DFT results

Formula & Space group & System & Functional & Remark & Result \\
\hline
cubic RuTi & Pm-3m, cubic & vacancy-mediated Ga diffusion, on Ti's site, paired with a vacancy of Ti & RPBE on r²SCAN geometries & the same calculation in r2SCAN missed its lab check; an upper bound & activation energy for diffusion with a frozen-in vacancy concentration 2.63 eV \\
zinc-blende ZnSe & F-43m & Au on Zn's site, in its lowest form at each charge & r2SCAN meta-GGA & not checked against measurements & isotropic elastic dipole in charge state -1 with the Fermi level at the VBM (positive for lattice expansion) 2.3 eV \\